DFT results

The band of the rock of CH2 bonded to two C (mixed with the C-C stretch of CH2 bonded to two C; the 3rd highest in wavenumber of 5 such; one mode per cell) at the reacting site after the step O-H* + Ir(EtCp)(cod) → O-Ir(cod)* + EtCpH (cod = 1,5-cyclooctadiene) on α-cristobalite SiO2(101) with 4.9 single silanols per nm² (1.6 nm² cell) was studied in PBEsol (remark: not checked against measurements; another conformer than in r2SCAN+rVV10; the product may have lower forms), where its IR intensity per cell from the dynamic dipole normal to the surface equals 0.2 km/mol.